Calculated properties

crystal  symmetry  system  functional  result
La3Ir2Cu2Si4  Immm  -  r2SCAN meta-GGA  resistivity times mean free path along worst axis 20.1 ×10⁻¹⁶ Ω m²
Ba2SrPt  Cmmm  -  r2SCAN+rVV10  mean Bader charge (Ba) 0.80 e; mean Bader charge (Sr) 0.52 e; mean Bader charge (Pt) -2.12 e
Ac2ONF  P3m1  -  r2SCAN meta-GGA  electrons per atom (filled shells, Ac 6d) 1.3; band centre from the valence band top (filled shells, Ac 6d) -2.45 eV; electrons per atom (filled shells, Ac 5f) 0.4; band centre from the valence band top (filled shells, Ac 5f) -2.29 eV; electrons per atom (filled shells, O 2p) 4.6; band centre from the valence band top (filled shells, O 2p) -2.87 eV
LaMg2Pd4Al  R-3m  -  r2SCAN meta-GGA  computed band gap 0.00 eV
Zr6IrIn  R-3  -  r2SCAN meta-GGA  interband ε2 (0.5 eV) 76; interband ε2 (0.75 eV) 57; interband ε2 (1 eV) 43; interband ε2 (1.25 eV) 35; interband ε2 (1.5 eV) 31; interband ε2 (2 eV) 23
RbIn2Sn2Cl7  Imm2  -  r2SCAN+rVV10  nearest neighbours (Sn–Cl) 2.54 Å; nearest neighbours (In–Cl) 2.82 Å; nearest neighbours (Rb–Cl) 3.48 Å
Ta2MnCoIr2Zn2  P-4m2  -  r2SCAN meta-GGA  elastic constant (C11) 345 GPa; elastic constant (C12) 88.6 GPa; elastic constant (C13) 187 GPa; elastic constant (C33) 228 GPa; elastic constant (C44) 130 GPa; elastic constant (C66) 34.7 GPa
K3BP2  C2/c  -  r2SCAN + spin-orbit coupling  valence spin splitting 0.00 meV; valence spin splitting coefficient α 0.00 eV Å; conduction spin splitting 0.00 meV; conduction spin splitting coefficient α 0.00 eV Å
RbNa3S2  C2/m  -  HSE06 hybrid DFT  computed band gap 2.89 eV
Zn3Ti2O7  Cmc21  -  r2SCAN meta-GGA  elastic constant (C11) 304 GPa; elastic constant (C12) 118 GPa; elastic constant (C13) 140 GPa; elastic constant (C22) 270 GPa; elastic constant (C23) 89.9 GPa; elastic constant (C33) 277 GPa
Zn2Ta2VO8  C2/c  -  r2SCAN+U  bulk modulus 151 GPa
Sr8La3Ru3O21  P1  Mössbauer hyperfine parameters of 99Ru  r2SCAN meta-GGA  mean isomer shift against Ru metal 0.21 mm/s
KLi2Br3  Immm  -  r2SCAN+rVV10  electron mass (along a) 0.37 m_e; electron mass (along c) 0.38 m_e; electron mass (along b) 0.40 m_e
MgSc2MoO6  P1  -  r2SCAN+U  elastic constant (C24) -3.1 GPa; elastic constant (C25) 5.1 GPa; elastic constant (C26) -0.3 GPa; elastic constant (C34) 0.5 GPa; elastic constant (C35) -3.1 GPa; elastic constant (C36) 0.0 GPa
MgGaAl2  P4/mmm  -  r2SCAN meta-GGA  elastic constant (C11) 120 GPa; elastic constant (C12) 49.7 GPa; elastic constant (C13) 43.6 GPa; elastic constant (C33) 101 GPa; elastic constant (C44) 33.6 GPa; elastic constant (C66) 35.8 GPa
Ni2CrSe6  C2/m  -  r2SCAN+rVV10  resistivity times mean free path along worst axis 60.3 ×10⁻¹⁶ Ω m²; spin polarisation of current 5 %